Calculated properties

pristine Pt(111), surface Pt atom (bonded to 9 Pt, and to C of the adsorbate; 0.1 Å above the adsorbate-free surface's top heavy atom; one of 2 alike) beside intact adsorbed acetylacetone (enol), surface concentration Γ = 0.94 nm⁻²; RPBE ΔSCF on r²SCAN+rVV10 geometries (remark: its lab check passed, but had no case like this); Pt 4f7/2 BE (vs. EF, one-point calibration to experiment): 71.28 eV; XPS chemical shift of Pt 4f7/2 from the substrate component: 0.22 eV
wurtzite-type AlN substituted with magnesium on 6.25% of the cation sites and compensating nitrogen vacancies on 2.08% of the nitrogen sites, 0 GPa, one Al45Mg3N47 quasirandom supercell, spatially uniform +P to −P switching through P6_3/mmc; HSE06 on r²SCAN+rVV10 geometries (remark: not checked against measurements); polarisation switching barrier: 168.0 meV per formula unit
monoclinic HfO2 (P21/c, monoclinic), Si–W defect pair (Si(Hf)–W(Hf)), charge -1, spin 1/2, about C1 symmetry, nucleus: W with 7 O at 2.04 to 2.18 Å, part of the defect and with the most spin; DD-PBE0 on HSE06 geometries (remark: may be spin-contaminated); N↑ − N↓ in the atom's Voronoi cell: 1.491 electrons
Hf (P63/mmc), in tension along [2-1-10], other stresses relaxed; DFT-r2SCAN (remark: not checked against measurements); engineering strain corresponding to the ideal tensile strength: 6.9 %
the gas-phase dissociation HfCl4(OH2) → HfCl3(OH2) + Cl; CCSD(T)//ωB97X-D3(BJ) (remark: not checked against measurements); bond dissociation energy at 0 K: 5.12 eV
amorphous La2Hf2O7, reaction La-O + H2O → La-OH + H-O of one molecule with one La-O bond, at one 2.42 Å bond picked for a low transition state, with the attacked La bonded to 6 O, and the leaving O to 1 Hf and 2 La at angles of 104° and 131° to the bond; PBE0-D3(BJ) on r²SCAN+rVV10 geometries (remark: barely checked against measurements; a learned potential made the glass; other bonds change too; probably about 0.2 eV too low, to judge by coupled cluster on molecules; the search is unsure in glasses with a metal; next to no barrier is left with zero-point energy; the attacked bond doesn't fully break); activation barrier ΔE‡ referenced to the molecule's most stable precursor state at the bond: 0.10 eV
fourth transition state in the aqueous oxidation of the Ge-Si bond of Ge(OH)3-SiH3 (a cluster model of SiGe) by H2O2 with HF, 3 further explicit waters, etchant at 1 mol/L, its parts already together, multistep oxidation; at this point: Ge-O forms, O-O breaks and 2 H transfers; ωB97M-V/SMD//B3LYP-D4; IAO atomic charge at the Ge centre: 0.96 e; intrinsic atomic orbital (IAO) charge of the departing silicon: 1.09 e; Wiberg bond index (WBI) for the incipient Ge–O bond: 0.34
Ni(111) at a terrace loading of 1.2 I/nm², etch step *NiI + *I → NiI2(g) (the Ni is an adatom, and takes I from the terrace), 0.83 nm² slab cell; rev-vdW-DF2//r²SCAN+rVV10 (remark: not checked against measurements); forward activation energy: 0.13 eV; barrier for the reverse step, starting from the adsorbed products: 0.42 eV